crystal & symmetry & functional & remark & magnetization M [μ_B/atom] \\
\hline
Cu3NiO6 & Cmmm & DFT (r2SCAN) & the magnetic order is undecided & 0.2 \\
Cs$_2$PdSe$_{16}$ & No. 117 & r2SCAN+rVV10 & - & 0.0 \\
CuSi$_2$BAs$_4$ & No. 82 & DFT (r2SCAN) & - & 0.0 \\
As$_2$Se$_2$S & No. 166 & r2SCAN+rVV10 & - & 0.0 \\
ZrTi$_4$N$_4$ & No. 87 & DFT (r2SCAN) & - & 0.0 \\
BiVO$_4$ (bismuth vanadium tetraoxide) & No. 160 & DFT (r2SCAN) & - & 0.0 \\
LaSn$_3$P$_3$ & No. 12 & hybrid DFT (HSE06) & - & 0.0 \\
Gd$_2$CuTiO$_6$ & No. 14 & r2SCAN+U & - & 0.0 \\
Mg$_2$PdAgGeSb & No. 25 & r2SCAN+rVV10 & - & 0.0 \\
MgBi$_2$ & No. 139 & optB86b-vdW & - & 0.0 \\
Sc$_4$MgRu$_3$ & No. 229 & DFT (r2SCAN) & - & 0.0 \\
TiNiPd2 & P4/mmm & DFT (r2SCAN) & - & 0.0 \\
GeSe2 & R-3m & rev-vdW-DF2 & - & 0.0 \\
Ba$_2$CeThAs$_4$ & No. 74 & r2SCAN+rVV10 & - & 0.0 \\
Cu$_7$Be$_6$ & No. 139 & DFT (r2SCAN) & - & 0.0 \\
La$_4$Sn$_3$ & No. 220 & hybrid DFT (HSE06) & - & 0.0 \\
PtI2 & Im-3m & DFT (r2SCAN) & - & 0.0 \\
NiMn(CO$_3$)$_2$ & No. 148 & r2SCAN+U & - & 0.3 \\
Hf$_3$V & No. 63 & DFT (r2SCAN) & - & 0.0 \\
CoSnTa2O8 & Cmmm & r2SCAN+U & - & 0.0 \\
Sr$_4$Al$_2$Ir$_2$SbAsO$_6$ & No. 7 & DFT (r2SCAN) & - & 0.0 \\
HfSn$_6$S$_8$ & No. 225 & DFT (r2SCAN) & - & 0.0 \\
La$_2$HPO$_2$ & No. 63 & r2SCAN+D4 & - & 0.0 \\
GaZr$_6$N$_4$ & No. 63 & DFT (r2SCAN) & - & 0.0 \\
Ni$_3$SiH & No. 167 & DFT (r2SCAN) & - & 0.0 \\
Rb$_{24}$Th$_{12}$Se$_{37}$ & No. 1 & r2SCAN+rVV10 & - & 0.0 \\
MgSnO$_2$F$_2$ & No. 47 & DFT (r2SCAN) & - & 0.0 \\
PdAs$_2$O$_6$ (palladium(II) metaarsenate) & No. 162 & DFT (r2SCAN) & - & 0.0 \\
TmAuTe$_2$ & No. 12 & r2SCAN+rVV10 & 4f moments left out & 0.0 \\
Mn3Co4Ge & I4/mmm & DFT (r2SCAN) & - & 1.6 \\
MgTa$_9$MoGa & No. 158 & DFT (r2SCAN) & - & 0.0 \\
Y$_4$Ni$_3$HfO$_{14}$ & No. 166 & r2SCAN+U & - & 0.0 \\